First-principles data

When tetragonal ordered SrS₀.₂Se₀.₈ in I4/mmm, no. 139 (at 1 GPa) is calculated with r2SCAN meta-GGA, the cell parameter a is 4.376 Å, the c lattice constant is 30.92 Å, the crystal density is 4.410 g cm⁻³, the ⟨d_NN⟩ is 3.065 Å, the smallest first-neighbour distance of sulfur is 3.022 Å and the maximum distance from S to its first-shell neighbors is 3.094 Å.